First-principles data

compound, space group, case, functional, remark, result
Zr₅Ni₄Al, #83, "+1.6% uniaxial strain along [110], other dimensions held", r²SCAN, -, mean NN distance 2.667 Å; shortest Ni–neighbor distance in the first coordination shell 2.580 Å; longest center-to-vertex distance in the Ni coordination polyhedron 2.907 Å
PbMg₂SeTe₂, #156, -, HSE, -, computed band gap 1.75 eV
NbMoCo, #8, I4mm order, vdW-DF3-opt1, -, density of electronic states g(E) within roughly 0.4 eV on either side of the Fermi level 0.956 states/eV per atom
TiRuRhAl, #216, +2.4% biaxial strain in the (110) plane, GGA-PBEsol, -, volume per atom 14.1 Å³ per atom
CaCu6Ge2, P4/mmm, -, WC, -, density of electronic states g(E) within roughly 0.2 eV on either side of the Fermi level 0.291 states/eV per atom
UWN₄, #123, -, SevenNet-l3i5 (machine-learned potential), doubtful: the cell is unstable against strain in DFT, stiffness matrix element C44 21.07 GPa; Poisson's ratio (Hill) 0.422; longitudinal wave velocity of the polycrystalline aggregate 5.443 km/s; transverse sound velocity v_t of the polycrystalline aggregate 2.000 km/s; Debye characteristic temperature from elastic data 303.3 K
KAgH₃, #139, -, PET-OMat-S (machine-learned potential), -, volume per atom 14.1 Å³ per atom
CVMo, #156, -, GGA-PBEsol, -, volume per atom 11.5 Å³ per atom